Calculated properties

* Sc$_{2}$SbSe [Pnma]: r2SCAN absorptive part of the interband relative permittivity at 3 eV 10, absorptive part of the interband relative permittivity at 5 eV 9.0